Computed values

PET-MAD-S 1.6 (machine-learned potential) predicts that ScZrH4 (R-3m, No. 166) has a C44 of 56.60 GPa.
PBEsol gives ordered Ge0.2Sn0.8 (R-3m, No. 166) a C44 of 20.89 GPa.
MACE-MPA-0 (machine-learned potential) gives ZrCrN2 (P4/mmm) a C44 of 72.83 GPa, a Voigt-Reuss-Hill Poisson ratio ν_VRH of 0.299, an isotropic aggregate VP of 7.292 km s⁻¹, a speed of sound (shear waves, polycrystal) of 3.901 km s⁻¹ and an elastic-constant Debye temperature TD of 588.0 K.
SevenNet-0 (machine-learned potential) gives Zr2CAl MAX phase (P6_3/mmc, No. 194) a C44 of 48.62 GPa, a Voigt-Reuss-Hill Poisson ratio ν_VRH of 0.333, an isotropic aggregate VP of 5.890 km s⁻¹, a speed of sound (shear waves, polycrystal) of 2.949 km s⁻¹ and an elastic-constant Debye temperature TD of 378.7 K.
MACE-MPA-0 (machine-learned potential) predicts that CoNi4Si10 (R-3m, No. 166) has a C44 of 50.29 GPa, a Voigt-Reuss-Hill Poisson ratio ν_VRH of 0.355, an isotropic aggregate VP of 7.210 km s⁻¹, a speed of sound (shear waves, polycrystal) of 3.420 km s⁻¹ and an elastic-constant Debye temperature TD of 483.0 K.
rigid-ion Morse (force field) gives BaCaSn2O6 (P4/mmm) a C44 of 82.63 GPa, a Voigt-Reuss-Hill Poisson ratio ν_VRH of 0.259, an isotropic aggregate VP of 6.615 km s⁻¹, a speed of sound (shear waves, polycrystal) of 3.773 km s⁻¹ and an elastic-constant Debye temperature TD of 524.6 K.
PET-OMAD-S+D3(BJ) (machine-learned potential) predicts that ordered Sc0.6In0.4N (R-3m, No. 166) has a C44 of 117.1 GPa.
EAM (force field) gives FePdCo2 (P4/mmm) a C44 of 87.25 GPa, a Voigt-Reuss-Hill Poisson ratio ν_VRH of 0.353, an isotropic aggregate VP of 5.030 km s⁻¹, a speed of sound (shear waves, polycrystal) of 2.399 km s⁻¹ and an elastic-constant Debye temperature TD of 347.3 K.